The (110) face of Fe5CoPt4 (space group Pmmm) (film thickness 6.5 Å) was studied in vdW-DF2 (remark: doubtful: it includes the strain energy of another functional's geometry), where its γ_surf equals 1.27 J m-2.
Within HISS, the (100) face of La2FeAlO6 (space group I4/m) (film thickness 10.8 Å) (remark: not the ground state) is found to have a CBM depth below vacuum of 2.86 eV.
LiFeSn2O6 (space group R3) was studied in DFT-PBEsol, where its formation enthalpy equals -1.67 eV atom⁻¹.
Within DFT (r2SCAN), La3Sc3As2S (space group Cm) (remark: doubtful: the cells may differ in a second way, such as a distortion that only some of them made, so their differences needn't come from the stated change) is found to have a G_VRH of 35.04 GPa and an aggregate Young's modulus Y (VRH) of 88.00 GPa.
HfPb5O8 (space group P1) (middle dopant pair) was studied in DD-RSH-CAM+SOC (remark: doubtful: the cells may differ in a second way, such as a distortion that only some of them made, so their differences needn't come from the stated change), where its calculated largest gap near E_F equals 3.095 eV and its calculated electronic gap between occupied and empty levels equals 3.095 eV.
In3NPSb (space group Cm) was studied in PET-OMAD-S (machine-learned potential), where its bulk modulus K equals 61 GPa.
Within HISS, Mg4SSe3 (space group Pmn21) is found to have a calculated largest gap near E_F of 4.293 eV and a calculated electronic gap between occupied and empty levels of 4.293 eV.
Zr(Sr) (14-fold site) in Sr5As3 (space group P6_3/mcm) (substituted fraction x = 1/30) was studied in DFT-PBEsol, where its N(E) within ~0.4 eV of E_F equals 0.384 states/eV per atom.
Within LDA (VWN), the (110) face of NbPd2 (space group I4/mmm) (film thickness 11.8 Å) is found to have a N(E) within ~0.2 eV of E_F of 0.775 states/eV per atom.
V(Zn)^0 in SrZn2F6 (space group C2/m) (36 atoms per supercell) was studied in RS-DDH (remark: doubtful), where its total spin magnetic moment of the cell equals 2 μ_B.
V(Pt)^0 (4-fold site) in Ca2RhPt3Ga4 (space group P-4m2) (30 atoms per supercell) was studied in DFT (r2SCAN), where its mean radial displacement of the defect's first coordination shell (positive outward) equals -0.175 angstrom and its maximum atomic displacement in the host lattice equals 0.181 angstrom.
The (100) face of Sc3Zn7Ga2 (space group C2/m) (film thickness 4.2 Å) was studied in hybrid DFT (HSE06) (remark: doubtful: it includes the strain energy of another functional's geometry), where its γ_surf equals 1.07 J m-2.
Sc4RhPd2Au (space group R-3m) was studied in DFT-PBEsol (remark: without LO-TO splitting), where its highest phonon wavenumber at q = 0 (without LO–TO splitting) equals 251 cm^-1.
Within hybrid DFT (HSE06), Ga(Zn) in ordered Hg0.5Zn0.5S (space group I-42d) (substituted fraction x = 1/8) (remark: doubtful: it includes the strain energy of another functional's geometry) is found to have a ΔE_sub of 1.14 eV.
The (110) surface of AgCu2 (space group I4/mmm) (9.6 Å film) was studied in hybrid DFT (HSE06), where its work function Φ equals 4.14 eV.
La2YSb2 (space group P4/mbm) was studied in hybrid DFT (HSE06) (remark: doubtful: it includes the strain energy of another functional's geometry), where its formation enthalpy equals -1.25 eV atom⁻¹.
Within DFT-PBEsol, the (001) face of Hf2CrN3 (space group Immm) (film thickness 4.6 Å) (remark: doubtful) is found to have a N(E) within ~0.2 eV of E_F of 0.533 states/eV per atom and a degree of spin polarisation around E_F of 35.05 %.
Within PET-MAD-S 1.6+D3(BJ) (machine-learned potential), Nb(Ti) (10-fold site) in Ti2PtNiSi2 (space group R3m) (substituted fraction x = 1/8) is found to have a ΔE_sub of 0.88 eV.
Within hybrid DFT (HSE06), V(Al)^0 (site 3 of 4) in Sc2GaAl5N8 (space group Cm) (32-atom supercell, referenced to the pure elements) (remark: doubtful: it includes the strain energy of another functional's geometry) is found to have a defect formation enthalpy ΔH_f of 9.17 eV.
Co4Pd4PtNi4 (space group I4/m) was studied in PET-OMat-S (machine-learned potential), where its G_VRH equals 72.32 GPa, its aggregate Young's modulus Y (VRH) equals 190.2 GPa, its elastic constant C11 equals 241.8 GPa, its elastic constant C12 equals 129.2 GPa, its elastic constant C13 equals 144.3 GPa and its elastic constant C33 equals 225.6 GPa.
Within r²SCAN+SOC, Hg(Zn) in Sc4AgZn2In (space group R-3m) (substituted fraction x = 1/8) is found to have a N(E) within ~0.4 eV of E_F of 0.755 states/eV per atom.
Within hybrid DFT (HSE06), the (11-20) face of LaYS2 (space group R-3m) (film thickness 5.9 Å) is found to have a N(E) within ~0.2 eV of E_F of 0.429 states/eV per atom.
The (110) face of Pb4GeTe5 (space group I4) (film thickness 7.1 Å) was studied in HSEsol, where its IP equals 4.95 eV.
Within HISS, Re2SSeTe2 (space group P-1) is found to have a calculated minimum direct band gap of 1.501 eV and a directional harmonic mean hole mass ⟨1/m_h*⟩⁻¹ of 0.538 m_e.
Bi substituting for Mg (site 2 of 3) in Mg3Cd3SSe5 (space group Cm) (1 in 9) was studied in MACE-MPA-0 (machine-learned potential), where its ΔE_sub equals 2.75 eV.
ordered Ta0.75Nb0.25W (space group I4mm) was studied in PET-OMat-S (machine-learned potential), where its bulk modulus K equals 230 GPa.
InVO4-I was studied in B3PW91, where its calculated largest gap near E_F equals 4.941 eV and its calculated electronic gap between occupied and empty levels equals 4.941 eV.
The (110) face of Sc2Hf2N3 (space group C2/m) (film thickness 9.1 Å) was studied in hybrid DFT (HSE06), where its work function Φ equals 3.52 eV.
A (110) thin film of AuAg4 (around 9 Å thick, {210} surface in the parent cubic setting, substitutional In on the outermost Ag sites) was studied in HSEsol, where its work function Φ equals 4.25 eV.
Within WC, Sb(Au)^0 (4-fold site) in Au3Sb2 (space group P2_1/c) (30 atoms per supercell) is found to have a N(E) within ~0.4 eV of E_F of 0.364 states/eV per atom.
Within DFT (LDA), Ti2W3N5 (space group P-6m2) is found to have a N(E) within ~0.4 eV of E_F of 0.323 states/eV per atom.
Within r²SCAN+D4, chalcopyrite ZnSiSb2 is found to have an average electron effective mass of 0.16 m_e.